{"formula": "K2Sn2Ge2O7", "sg": "P-3m1", "xc": "r2SCAN shifted to the HSE06 gap", "optical absorption edge at 1 μm⁻¹ (direct transitions only) [eV]": 4.06, "calculated absorption onset energy minus bandgap [eV]": 0.75, "optical absorption edge at 10 μm⁻¹ (direct transitions only) [eV]": 4.13, "direct optical absorption coefficient α at λ = 589 nm [per μm]": 0.00, "maximum theoretical PV efficiency for a 0.5-micrometer-thick absorber (direct absorption only) [%]": 0.0}
{"formula": "Nb3O2Cl5", "sg": "Pnnm", "xc": "r2SCAN", "electron band mass [m₀]": 3.20}
{"formula": "ScRhPtAu", "sg": "Pmmm", "xc": "r2SCAN", "real relative permittivity (n² − k²) at 633 nm": 19, "imaginary part of the dielectric function at 633 nm": 32}
{"formula": "Ti3Ni4Sb4", "sg": "I-42m", "xc": "HSE06", "calculated minimum vertical gap between the valence and conduction bands [eV]": 1.21, "calculated electronic band gap Eg with SOC included [eV]": 0.80, "calculated smallest direct gap including spin–orbit coupling (SOC) [eV]": 1.19}
{"formula": "Rb3AuSn4", "sg": "Pmmn", "xc": "HSE06", "calculated Eg [eV]": 0.97}
{"formula": "Sr3Ge2Si2", "sg": "Immm", "xc": "r2SCAN", "Sr 4d partial density of states at the Fermi level per eV per Sr atom": 0.56, "Ge 4s partial density of states at the Fermi level per eV per Ge atom": 0.048, "Ge 4p partial density of states at the Fermi level per eV per Ge atom": 0.24, "Si 3p partial density of states at the Fermi level per eV per Si atom": 0.40}
{"formula": "BaCu4SbP2", "sg": "P4/mmm", "xc": "r2SCAN", "bare Drude plasma energy [eV]": 4.10, "minimum unscreened ħω_p over polarizations [eV]": 2.81, "lowest-energy plasmon [eV]": 13.21, "−Re(ε)/Im(ε) at a wavelength of 633 nm": 0.03, "solar absorptance at zero transmittance [%]": 51, "light transmittance τv of a 10 nm layer [%]": 50}
{"formula": "SrIrZn2", "sg": "Cmcm", "xc": "r2SCAN", "DOS at the Fermi level [per eV per atom]": 0.55}
{"formula": "CrMn5Co2", "sg": "I4/mmm", "xc": "r2SCAN", "elastic stiffness C11 [GPa]": 177, "elastic stiffness C12 [GPa]": 52.4, "elastic stiffness C13 [GPa]": 90.4, "elastic stiffness C33 [GPa]": 160, "elastic stiffness C44 [GPa]": 128, "elastic stiffness C66 [GPa]": 101}
{"formula": "Ba6As3S", "sg": "P21/c", "xc": "r2SCAN+rVV10", "Js [T]": 0.029, "spin polarisation P(EF) [%]": 89}
{"formula": "ZrNb2V9", "sg": "R-3m", "xc": "r2SCAN", "L*": 82, "a* (CIELAB colour)": -1, "b* coordinate in CIELAB colour space": 1, "metric chroma C*ab": 2}
{"formula": "CaIn", "sg": "I4/mmm", "xc": "r2SCAN", "E_f [eV/atom]": -0.59}
{"formula": "erbium chloride", "sg": "C2/m", "xc": "r2SCAN+rVV10", "electron effective mass m* (in-plane) [m₀]": 1.2, "electron effective mass for density of states calculations [m₀]": 1.7, "Nc at 300 K [per cm³]": 5.4e+19, "energy separation to the next conduction band [eV]": 0.16, "hole effective mass [m₀]": 2.0, "in-plane hole mass [m₀]": 5.2}
{"formula": "Cs3TlCe2Te6", "sg": "C2/m", "xc": "r2SCAN+rVV10 shifted to the HSE06 gap", "calculated absorption onset energy minus bandgap [eV]": 0.15, "optical absorption edge at 10 μm⁻¹ (direct transitions only) [eV]": 1.53, "direct optical absorption coefficient α at λ = 589 nm [per μm]": 20, "maximum theoretical PV efficiency for a 0.5-micrometer-thick absorber (direct absorption only) [%]": 26.2}
{"formula": "NaLiCr2N4", "sg": "I-4", "xc": "r2SCAN", "net magnetization [μ_B/atom]": 0.25}
{"formula": "Ca7Pd3", "sg": "P63mc", "xc": "r2SCAN", "L*": 84, "a* (CIELAB colour)": -2, "b* coordinate in CIELAB colour space": 17, "metric chroma C*ab": 17}
{"formula": "K2NpBr6", "sg": "P-31m", "xc": "r2SCAN+rVV10", "main component Vzz of the EFG tensor at K [×10²¹ V/m²]": 0.74, "EFG asymmetry parameter η at the K site": 0.00, "modulus of the potassium nuclear quadrupole coupling e²Qq/h [MHz]": 1.08, "highest pure quadrupole resonance frequency of potassium [MHz]": 0.540, "main component Vzz of the EFG tensor at Br [×10²¹ V/m²]": 10.8, "EFG asymmetry parameter η at the Br site": 0.10}
{"formula": "Sc10B2Br15", "sg": "P-1", "xc": "r2SCAN", "minimum scandium–boron bond distance d_min [Å]": 2.31, "minimum scandium–bromine bond distance d_min [Å]": 2.66}
{"formula": "BaTiRhP2", "sg": "I-4m2", "xc": "r2SCAN", "interband ε2 at 3 eV": 12, "interband ε2 at 5 eV": 8.9}
{"formula": "SrMnFeC2", "sg": "I-4m2", "xc": "r2SCAN", "bare Drude plasma energy [eV]": 1.99, "minimum unscreened ħω_p over polarizations [eV]": 1.30, "lowest-energy plasmon [eV]": 11.91, "solar absorptance at zero transmittance [%]": 59, "light transmittance τv of a 10 nm layer [%]": 38, "width of the hyperbolic region [eV]": 0.00}
{"formula": "C17H15ClO", "sg": "P-1", "xc": "r2SCAN+rVV10", "per-atom electron population of the occupied C(2p) states": 2.8, "VBM-referenced center of mass of the occupied C 2p partial DOS [eV]": -4.75, "per-atom electron population of the occupied H(1s) states": 0.7, "VBM-referenced center of mass of the occupied H 1s partial DOS [eV]": -5.42, "per-atom electron population of the occupied O(2p) states": 4.6, "VBM-referenced center of mass of the occupied O 2p partial DOS [eV]": -3.00}
{"formula": "Ag2SF", "sg": "Imma", "xc": "r2SCAN", "spectral position of the reflectivity minimum [nm]": 410, "reflectance at the local minimum of the reflection spectrum [%]": 15}
{"formula": "Sr3IrN3", "sg": "P63/m", "xc": "r2SCAN", "volume [Å³ per atom]": 19.4}
{"formula": "Mg4Pd5Ag", "sg": "P4/mmm", "xc": "r2SCAN", "Bader volume averaged over Mg sites [Å^3]": 5.5, "Bader volume averaged over Pd sites [Å^3]": 23.8, "Bader volume averaged over Ag sites [Å^3]": 16.6}
{"formula": "BaIr2P2", "sg": "P3221", "xc": "HSE06", "calculated minimum vertical gap between the valence and conduction bands [eV]": 0.50, "calculated electronic band gap Eg with SOC included [eV]": 0.34, "calculated smallest direct gap including spin–orbit coupling (SOC) [eV]": 0.44}
{"formula": "Tm(OH)2Cl", "sg": "Pnma", "xc": "r2SCAN+rVV10 shifted to the HSE06 gap", "long-wavelength refractive index": 1.80, "optical dielectric constant": 3.25, "refractive index at a wavelength of 589 nm": 1.82, "birefringence Δn at long wavelengths": 0.053, "birefringence Δn at 589 nm": 0.055, "Abbe number (νd)": 56}
{"formula": "La5AgAl4", "sg": "P4/mmm", "xc": "r2SCAN", "ρλ along the worst axis [×10⁻¹⁶ Ω m²]": 55.6}
{"formula": "Tl2ReCl6", "sg": "Fm-3m", "xc": "r2SCAN+rVV10", "elastic stiffness C11 [GPa]": 35.2, "elastic stiffness C12 [GPa]": 19.0, "elastic stiffness C44 [GPa]": 14.5}
{"formula": "KAgSe", "sg": "P4/nmm", "xc": "r2SCAN+rVV10", "electron effective mass for density of states calculations [m₀]": 0.19, "Nc at 300 K [per cm³]": 2.1e+18, "energy separation to the next conduction band [eV]": 2.06, "hole effective mass [m₀]": 0.89, "effective hole mass for density of states calculations [m₀]": 3.3, "valence-band effective DOS at 300 K [per cm³]": 1.5e+20}
{"formula": "ZrRh4Zn2Ge", "sg": "P4/mmm", "xc": "r2SCAN", "average interband contribution to Im(ε) in the 800–2500 nm range": 30}
{"formula": "Sc2TiIr3", "sg": "P4/mmm", "xc": "r2SCAN", "width of the hyperbolic region [eV]": 0.00, "average interband contribution to Im(ε) in the 800–2500 nm range": 28}
{"formula": "Li4BiCoO6", "sg": "C2", "xc": "r2SCAN+U", "main component Vzz of the EFG tensor at Bi [×10²¹ V/m²]": 11.5, "EFG asymmetry parameter η at the Bi site": 0.43, "modulus of the bismuth nuclear quadrupole coupling e²Qq/h [MHz]": 118, "highest pure quadrupole resonance frequency of bismuth [MHz]": 19.3, "main component Vzz of the EFG tensor at Co [×10²¹ V/m²]": -0.184, "EFG asymmetry parameter η at the Co site": 0.61}